DFT results

Compound & Space group & System & Method & Result \\
\hline
Sn3O4 & No. 14 & Na at an interstitial site (Na_i) & the study of a defect in DD-RSH-CAM (with r²SCAN+rVV10's lattice and size correction) & donor ionisation energy E_C − E_D calculated with DD-RSH-CAM 0.50 eV; DD-RSH-CAM acceptor transition level of the defect relative to the valence band maximum 2.41 eV; distance of the deepest charge transition level from the closer band edge, calculated with DD-RSH-CAM 0.50 eV \\
NbMgLaCaO6 & No. 7 & no spin & DFT (r2SCAN) & elastic shear modulus 82.2 GPa; E 209 GPa \\
TiLaSbO6 & No. 149 & - & hybrid DFT (HSE06) & atomic volume 14 Å³ per atom \\
Sn3Zr5P(11-22) slab & No. 193 & - & DFT (r2SCAN) & work function φ 4.0 eV \\
Cd2Mg2KAs3(0001) slab & No. 166 & - & DFT (r2SCAN) & E_ad (intact NH3, r2SCAN) -0.62 eV \\
CuIn2PSe2 & I-4m2 & - & DFT (r2SCAN) & atomic volume 25 Å³ per atom \\
BeGeAsP & No. 24 & - & derived from a search for surface states (r²SCAN) & surface-to-bulk band gap ratio (semilocal DFT) 51 % \\
ordered Mg0.875Zn0.125Sc2O4(100) slab & No. 215 & - & DFT (r2SCAN) & VBM depth below vacuum 5.7 eV \\